DFT results

| compound | symmetry | system | theory | remark | result |
|---|---|---|---|---|---|
| monoclinic Sb2AsS2 | C2/m, no. 12 | ε_biax = +4.5% in the (100) plane, all other strains zero | DFT (LDA) | - | E(ε) − E(0) 28.93 meV/atom; mean in-plane stress (negative in compression) 4.038 GPa |
| AuAgCl5 | C2/m | - | vdW-DF-cx | doubtful: it relaxed to a cell whose proportions differ from the given one's by over 8% | ΔEf -0.41 eV per atom |
| monoclinic Ni2Pd5 | C2/m, no. 12 | - | EAM (force field) | - | minimum optical phonon frequency ω_min at the Γ point (imaginary modes negative) 97.34 1/cm |
| tetragonal Ba6ScPbO2 | P4/mmm, no. 123 | ordered, space group P4/mmm, 67% unlike pairs | DFT-PBEsol | - | DOS within ~0.4 eV of EF 1.060 states/eV per atom; total energy with respect to the Fm-3m-ordered phase -3.220 meV/atom |
| rhombohedral Ta4Co7Ag | R-3m, no. 166 | - | DFT (r2SCAN) | - | V/N 13.5 Å³ per atom |
| Sc9In2GaN3 | P-3m1 | on the lattice of Ti9In2GaN3 | LAK | - | DOS within ~0.4 eV of EF 0.362 states/eV per atom |
| orthorhombic SrNiPdAlSi | Pma2, no. 28 | - | DFT (r2SCAN) | - | V/N 18.1 Å³ per atom |
| rhombohedral B7P3As2Sb2 | R3m, no. 160 | - | DFT (r2SCAN) | - | V/N 14.1 Å³ per atom |
| tetragonal W5Mo4 | I4/mmm, no. 139 | +4.5% strain along [110], no Poisson relaxation | EAM (force field) | - | E(ε) − E(0) 44.65 meV/atom; tension-positive uniaxial stress 19.28 GPa |
| SrTa2O6 | P-31m | +2.4% biaxial strain in the (10-10) plane | DFT-PBEsol | doubtful | orientationally averaged effective hole mass (harmonic average) 4.394 mₑ |
| monoclinic HfNb4 | C2/m, no. 12 | - | DFT-PBEsol | - | bulk modulus 163 GPa |
| rhombohedral SrAsH | R3m, no. 160 | biaxially strained by -1.5% in the (0001) plane | hybrid DFT (HSE06) | - | unit-cell edge length a 4.698 Å; lattice parameter c 10.33 Å; volumetric mass density 4.126 g/cc; average nearest-neighbor distance 1.936 Å; minimum first-shell distance around As 1.544 Å; distance from arsenic to the furthest atom in its first coordination sphere 1.544 Å |